{"formula": "AlCdSbTe", "sg": "Cc, No. 9", "xc": "r2SCAN+rVV10", "mass density [g/cm³]": 5.10, "E_coh per atom [eV/atom]": 2.93}